Computed values

Q: What does PBE0-D3(BJ) give for the gas-phase reaction Si2Cl6 + H2O → Si(SiCl3)Cl2(OH) + HCl?
A: The magnitude of the transition state's imaginary frequency is 237 cm-1, the O-H distance in the transition state (breaking bond) is 1.071 Å, the Si-Cl distance in the transition state (breaking bond) is 2.597 Å, the Cl-H distance in the transition state (forming bond) is 1.722 Å and the Si-O distance in the transition state (forming bond) is 1.779 Å.